First-principles data

With optB88-vdW, we obtain for ordered PbGe$_{0.5}$Si$_{0.5}$ (P3m1, trigonal) (remark: doubtful: it includes the strain energy of another functional's geometry) an energy of formation of 0.4 eV per atom. Calculations on SrMgAgSi2 (I-4m2) with r2SCAN+D3(BJ)-ATM yield an energy of formation of -0.4 eV per atom. Calculations on ordered In$_{0.6}$Ga$_{0.4}$P (I$\bar{4}$m2, tetragonal) with DFT-PBEsol yield an energy of formation of -0.3 eV per atom. With DFT (LDA), we obtain for VFe2 (I4/mmm) (remark: doubtful) an energy of formation of -0.1 eV per atom. With DFT-r2SCAN, we obtain for Zr$_2$Nb$_2$CB$_3$ (Cmmm, orthorhombic) an energy of formation of -0.7 eV per atom. With r2SCAN+D4, we obtain for K$_3$Cu$_3$P$_2$ (R$\bar{3}$m, rhombohedral) an energy of formation of -0.4 eV per atom. With BEEF-vdW, we obtain for Ca$_3$InO (Pm$\bar{3}$m, cubic) an energy of formation of -1.4 eV per atom. With optPBE-vdW, we obtain for Nb3Pd (Pm-3n) an energy of formation of -0.1 eV per atom. Calculations on SnSbSe (Pmn2$_1$, orthorhombic) with rev-vdW-DF2 (remark: doubtful: it includes the strain energy of another functional's geometry) yield an energy of formation of -0.1 eV per atom. With r2SCAN+rVV10, we obtain for V$_3$IrGeSi$_3$ (R3, rhombohedral) an energy of formation of -0.5 eV per atom. Calculations on LiCdIrH$_6$ (F$\bar{4}$3m, cubic) with DFT-HSE06 yield an energy of formation of -0.3 eV per atom. With DFT (LDA), we obtain for WZr$_3$Si$_3$Ge (Pm, monoclinic) (remark: doubtful: it includes the strain energy of another functional's geometry) an energy of formation of -0.7 eV per atom. Calculations on Ti$_2$SnPtSe$_8$ (P2/m, monoclinic) with rVV10 yield an energy of formation of -0.6 eV per atom. Calculations on SrAgO$_2$ (C2/m, monoclinic) with r2SCAN+D4 yield an energy of formation of -1.7 eV per atom. Calculations on ZrPtO$_4$ (I4$_1$md, tetragonal) with DFT-PBEsol yield an energy of formation of -1.9 eV per atom. Calculations on ScIn$_3$O$_6$ (P$\bar{6}$m2, hexagonal) with SCAN+rVV10 yield an energy of formation of -2.3 eV per atom. With DFT (LDA), we obtain for BiInSb$_2$Se$_6$ (Cm, monoclinic) an energy of formation of -0.3 eV per atom. With PET-OMat-S (machine-learned potential), we obtain for Li$_2$Ni$_4$As$_3$P (Amm2, orthorhombic) an energy of formation of -0.4 eV per atom. Calculations on ScHfSn (P4/nmm, tetragonal) with SOGGA yield an energy of formation of -0.6 eV per atom. Calculations on YPt$_5$As (P4/mmm, tetragonal) with revTPSS (remark: doubtful: it includes the strain energy of another functional's geometry) yield an energy of formation of -0.7 eV per atom. Calculations on NbRuAl (Cmcm) with TM (remark: doubtful: it includes the strain energy of another functional's geometry) yield an energy of formation of -0.4 eV per atom. With SCAN, we obtain for BeHg$_2$MgTe$_4$ (I$\bar{4}$, tetragonal) (remark: doubtful: it includes the strain energy of another functional's geometry) an energy of formation of -0.4 eV per atom. With DFT-HSE06, we obtain for Mg3IrAu2 (P4/mmm) (remark: doubtful: it includes the strain energy of another functional's geometry) an energy of formation of -0.5 eV per atom. Calculations on RbMg$_4$P$_2$Bi (R$\bar{3}$m, rhombohedral) with r2SCAN+SOC (remark: doubtful: it includes the strain energy of another functional's geometry) yield an energy of formation of -0.6 eV per atom.